Computed values

- Sc-Pd-Pt-Ga compound Sc₂PdPtGa₄ (Amm2): DFT (r2SCAN) E_form -0.87 eV/atom
- C20H15I2NO (P-1): r²SCAN+rVV10 E_form 0.00 eV/atom
- CaPt2InGe (P4/nmm): DFT (r2SCAN) E_form -0.85 eV/atom
- LuCu₆O₈Br (Fm-3m): DFT (r2SCAN) E_form -1.26 eV/atom
- W₃PdB₃ (tungsten palladium boride) (Cmcm): DFT (r2SCAN) E_form -0.25 eV/atom
- Y-Ir-Ga compound Y₂Ir₃Ga (R-3m): DFT (r2SCAN) E_form -0.90 eV/atom
- Na₂Y₂B₂TeO₁₀ (P2₁/c): DFT (r2SCAN) E_form -2.65 eV/atom
- tetragonal V₅Si₃: DFT (r2SCAN) E_form -0.62 eV/atom [experimental value: formation enthalpy = -462.6 kJ/mol (tetragonal)]